DFT results

Compound  Symmetry  Method  Formation energy [eV per atom]
tetragonal CrRh2Pt  P4/mmm  DFT-r2SCAN  -0.24